First-principles data

- diamond cubic silicon (Fd3̄m), complex formed by a Bi substitutional and the vacancy (Bi_Si–Vac_Si), net charge +1, S = 1 spin state, roughly Cs-symmetric: HSE06 hybrid DFT (remark: such values missed their lab check; the ground state is unsure; not corrected for spin contamination; values under 150 MHz may be the supercell's) spin-spin dipolar zero-field splitting parameter D -580 MHz, absolute value of the rhombic ZFS parameter E (spin-spin part) 33 MHz
- 4H-silicon carbide, complex formed by a Mg atom occupying a Si lattice site and a Mg atom occupying a Si lattice site (Mg_Si–Mg_Si), 4H, charge state +1, S = 5/2, hexagonal and quasi-cubic Si sites, approximately Cs symmetry: DD-PBE0 on HSE06 geometries (remark: such values missed their lab check; not corrected for spin contamination; values under 150 MHz may be the supercell's) spin-spin dipolar zero-field splitting parameter D -218 MHz, absolute value of the rhombic ZFS parameter E (spin-spin part) 52 MHz
- cubic Y2O3 (Ia-3), Ca on Y's site next to N on O's site, charge +2, spin 1, on the Y site with 6 O at a mean 2.28 Å, about C1 symmetry: DD-PBE0 on HSE06 geometries (remark: such values missed their lab check; not corrected for spin contamination) spin-spin dipolar zero-field splitting parameter D 37918 MHz, absolute value of the rhombic ZFS parameter E (spin-spin part) 266 MHz
- C (Fd-3m), Mg on C's site next to interstitial H, charge +1, spin 1, about C3v symmetry: DD-PBE0 on HSE06 geometries (remark: such values missed their lab check; not corrected for spin contamination) spin-spin dipolar zero-field splitting parameter D 1959 MHz, absolute value of the rhombic ZFS parameter E (spin-spin part) 0.00 MHz
- BN (F-43m), vacancy of B next to interstitial H, charge 0, spin 1, about C3v symmetry: r²SCAN on HSE06 geometries (remark: such values missed their lab check; not corrected for spin contamination) spin-spin dipolar zero-field splitting parameter D 3724 MHz, absolute value of the rhombic ZFS parameter E (spin-spin part) 0.00 MHz